clean Ir(111), band of the C-H stretch of CH bonded to two C and Ir (the lower in wavenumber of 2 such; one mode per cell) at the reacting site after the step RuCp2 → Ru(C5H5)* + C5H5*, in-plane cell area of 1.0 nm² | PBEsol (remark: such values missed their lab check in r2SCAN+rVV10; the product may have lower forms) | harmonic normal-mode frequency: 3037 cm^-1
tetragonal P42/nmc HfO2 with Ce substituting 12.5% of the cations, polar-phase (111) in-plane lattice, ε∥ = 0%, this phase in its lowest-energy epitaxial orientation, single quasirandom Hf28Ce4O64 supercell | PBEsol (remark: the same calculation in r2SCAN+rVV10 missed its lab check; the tetragonal cell is distorted, and is tetragonal only on average) | energy difference from the polar Pca2_1 film, E − E_film(Pca2_1): 37.2 meV per formula unit
otherwise clean Si(001)-2×1, with its top layer of Ge, reaction AsH2* → AsH* + H* (decomposition of an adsorbed fragment; the group's H moves to a surface Ge atom that is two bonds from its site, and its As atom bonds to a surface Ge atom that is two bonds from its site) at the two atoms of one dimer (Ge-AsH2 and Ge-H), 2.36 nm² cell | transition-state theory on rev-vdW-DF2//r2SCAN+rVV10 (remark: r2SCAN+rVV10 missed its lab check on barriers; a bare dimer is flat rather than buckled in some state; a spin crossing wasn't calculated; a state with two lone dangling bonds may have a lower, spin-polarized form; its electronic state is in doubt) | log k (base 10, s⁻¹), 400 °C: 5.9 | log k (base 10, s⁻¹), 600 °C: 7.4 | log k (base 10, s⁻¹), 800 °C: 8.4 | log k (base 10, s⁻¹), 1000 °C: 9.1
ordered Ga0.5Al0.5Sb (P-4m2), substitutional Sr on the Ga site, ordered alloy | r2SCAN+rVV10 with HSE06 band edges (remark: spin-orbit coupling matters here, and is left out; this method missed its lab check) | trap level Et − Ev (0/-): 0.09 eV | trap depth Ec − Et (0/-): 1.00 eV
wurtzite-structure ZnO with 2.08% cation-site occupancy by silicon and 2.08% charge-compensating metal-site vacancies, zero pressure, single Zn46SiO48 SQS realization, uniform (no nucleation or domain walls) switching through the layered hexagonal structure | HSE06 on r2SCAN+rVV10 geometries (remark: not checked against measurements) | polarization reversal barrier: 122.1 meV per formula unit
dissociation of Al(N(CH3)2)Cl* into Al(N(CH3)2)* and Cl* on Al/Ru-terminated RuAl(110) | RPBE//rev-vdW-DF2 (remark: this method puts whole depositions too far uphill) | reaction energy at infinite separation of the adsorbed species: 0.10 eV
amorphous In-Ga-Zn oxide (In:Ga:Zn = 3:2:1), Zn atom (bonded to 4 O; to 5 O without the defect; 2.28 Å from the defect) at an O vacancy holding one H (charge +1; as H on metal; the missing O was bonded to 1 In, 1 Ga and 2 Zn; nearest metals In at 2.0 Å, Zn at 2.1 Å, Zn at 2.3 Å, Ga at 2.5 Å and In at 3.6 Å) | r²SCAN (remark: not checked against measurements; a learned potential made the glass; includes a lasting rearrangement of the glass; without the cell's charged background, about 0.2 eV higher per unit of positive charge; with the core hole its sign may differ) | Zn 1s binding energy shift without final-state effects, relative to the Zn average in the defect-free film: 0.43 eV | initial-state zinc 1s core-electron binding energy minus that of the same atom without the defect: 0.52 eV
reaction Rh(EtCp)(cod)* + O* → Rh(cyclo[CH2CH2CHCHCH2CHCHCH])(EtCp)* + OH* on Rh(100), cod: 1,5-cyclooctadiene | rev-vdW-DF2 (remark: this method missed its lab check; an adsorbed state has a lower form, perhaps behind a barrier; a lower path, on which other bonds change too, may exist) | activation energy Ea (reference: reactants adsorbed separately): 1.48 eV
Zn_6 on TiN(111):NH, with NH in all sites of the next N layer, lowest-energy flat-lying configuration | r2SCAN+rVV10 (remark: an idealized termination) | min. d(Zn–Zn), intracluster: 2.55 Å | d_min to surface H: 2.38 Å | net Bader charge of the cluster: 0.02 e | ms of the cluster (Hirshfeld, net): 0.0 Bohr magnetons | adhesion energy relative to the free cluster frozen in its supported geometry (positive = bound): 1.50 eV
alpha-Ga2O3 (R-3c), Si interstitial, q = +4, defect density 1×10²⁰ cm⁻³, without phonon-carrier scattering | HSE06 (partly with r2SCAN force constants) + T-matrix and Boltzmann transport (remark: the same calculation in r2SCAN missed its lab check on dopants that give free carriers; the defect's scattering is probably a little low) | defect contribution to the mean phonon scattering rate at 1.5 THz: 16 ns⁻¹ | defect contribution to the mean phonon scattering rate at 2 THz: 54 ns⁻¹ | defect contribution to the mean phonon scattering rate at 3 THz: 330 ns⁻¹ | defect contribution to the mean phonon scattering rate at 4 THz: 200 ns⁻¹ | defect contribution to the mean phonon scattering rate at 6 THz: 200 ns⁻¹ | defect contribution to the mean phonon scattering rate at 8 THz: 260 ns⁻¹
AlN, layered hexagonal, buckling suppressed by constraint, cation-site dopants Be (8.33%) and Hf (8.33%), no applied stress, one SQS realization with cell contents Al40Be4Hf4N48 | r2SCAN+rVV10 | V/N_cation: 19.94 Å³ | ratio of lattice constants c/a: 1.283
CHCHCH* dissociation into C2H2* and CH* on Co(0001) | optB88-vdW//rev-vdW-DF2 (remark: the same calculation in rev-vdW-DF2 missed its lab check; the saddle has no imaginary mode on a rigid slab; DFT didn't follow the whole path) | activation barrier relative to the adsorbed reactant: 0.70 eV
decomposition of adsorbed Mo(CO)6 to adsorbed Mo(CO)5 and adsorbed CO on Mo(321) with 10.8 preadsorbed O atoms per nm², in-plane cell area 1.67 nm² | rev-vdW-DF2 (remark: this method missed its lab check on clean surfaces' barriers; an adsorbed state may be short-lived; the layer rearranges into a higher form than its reference, and a lower one may exist) | activation barrier relative to the adsorbed reactant: 0.19 eV
alpha-MoB | RPBE | unit-cell edge length a: 3.1386 Å | c: 17.0889 Å [measured: a = 3.11, c = 16.97 Å (α, MoB type)]
bare GaN(10-10) surface, surface Ga atom (bonded to 3 N, and to C of the adsorbate; 0.1 Å above the adsorbate-free surface's top heavy atom) beside intact adsorbed C2H4, areal coverage of 1.01 per square nanometer | r2SCAN+rVV10 | min. Ga-N bond distance: 1.95 Å | maximum Ga–N bond length: 2.02 Å | gallium–carbon bond distance to the adsorbate: 1.98 Å
Si2H6 adsorbed on fluorinated rutile TiO2(110), with 5.2 terminal F and 5.2 bridging F per nm², coverage 0.87 per nm², reacted: split into SiH2F2 (with F2 from the surface, unbound) and SiH4 (unbound), 1 Si-H and 1 Si-Si bonds opened and 1 Si-H bond formed | r2SCAN+rVV10 (remark: not checked against measurements; electrons probably enter the slab's conduction band, so it's sensitive to the cell and method; depends on the slab's thickness; the surface is metastable, as it has a lower form; other products may be lower) | E_ads for reactive adsorption from the gas phase (negative if exothermic): -2.58 eV